When CuPt-ordered InGaSb₂ [No. 160] (-1% axial strain in the [112̄0] direction) is calculated with PBE+D3 (remark: doubtful: it includes the strain energy of another functional's geometry), the strain energy per atom is 2.368 meV/atom.
We ran PET-MAD-S 1.6 (machine-learned potential) on RuCuAl2 [Cmmm] (-1.5% biaxial strain in the (100) plane) and found that its strain energy per atom is 5.126 meV/atom and its avg. in-plane stress (+ = tension) is -4.255 GPa.
We ran PET-MAD-S 1.6+D3(BJ) (machine-learned potential) on In5AlAs6 [P3m1] (-2.25% biaxial strain in the (0001) plane) and found that its strain energy per atom is 10.90 meV/atom and its avg. in-plane stress (+ = tension) is -2.944 GPa.
We ran DFT-PBEsol on tetragonal BaTiO₃ (ε_biax = -1.5% in the (001) plane) and found that its strain energy per atom is 5.673 meV/atom and its avg. in-plane stress (+ = tension) is -4.650 GPa.
When an ultrathin sheet of GeSb₂Te₄ (biaxially strained in plane by +1%) is calculated with rSCAN, the strain energy per atom is 1.497 meV/atom and the mean in-plane 2D stress (positive = tensile) is 1.153 N/m.
When PbGeC2 [P-4m2] (+1% uniaxial strain along [110]) is calculated with DFT-r2SCAN, the strain energy per atom is 0.789 meV/atom and the uniaxial stress σ (positive in tension) is 1.746 GPa.
When AlGaHfMoO₈ [No. 8] (under biaxial strain of +2.4% in the (010) plane, other dimensions fixed) is calculated with PET-MAD-S 1.6 (machine-learned potential), the strain energy per atom is 15.51 meV/atom and the avg. in-plane stress (+ = tension) is 7.760 GPa.
When WMo₃S₃Se₅ [No. 156] (under biaxial strain of -3.6% in the (0001) plane, other dimensions fixed) is calculated with PBE+D3(BJ), the strain energy per atom is 42.30 meV/atom and the avg. in-plane stress (+ = tension) is -10.56 GPa.
When SnSi₂ [No. 119] (under biaxial strain of +1.6% in the (110) plane, other dimensions fixed) is calculated with PET-MAD-S 1.6 (machine-learned potential), the strain energy per atom is 5.750 meV/atom and the avg. in-plane stress (+ = tension) is 2.265 GPa.
We ran DFT-PBEsol on cubic SrTiO₃ (+2% axial strain in the [110] direction) and found that its strain energy per atom is 3.944 meV/atom and its uniaxial stress σ (positive in tension) is 5.553 GPa.
When Ge₂Si₃ [No. 160] (ε_biax = -1.2% in the (0001) plane) is calculated with Tersoff (force field), the strain energy per atom is 3.913 meV/atom and the avg. in-plane stress (+ = tension) is -2.523 GPa.
When MgSnAs2 [R3m] (-1.5% uniaxial strain along [11-20]) is calculated with DFT-PBEsol, the strain energy per atom is 1.020 meV/atom and the uniaxial stress σ (positive in tension) is -0.799 GPa.